Calculated properties

r2SCAN on HSE06 geometries gives Ca on Hf's site next to interstitial Cu in monoclinic HfO2 in P21/c (charge 0, spin 1/2, about C1 symmetry, nucleus: Cu with 4 O at 1.90 to 1.94 Å, 1 Ca at 2.52 Å and 1 Hf at 2.58 Å, part of the defect and with the most spin) (remark: transition-metal guests' couplings missed their lab check; the orbital term is left out, and may be large) an axial ⁶³Cu hyperfine coupling b (A∥ = a + 2b) of -230 MHz.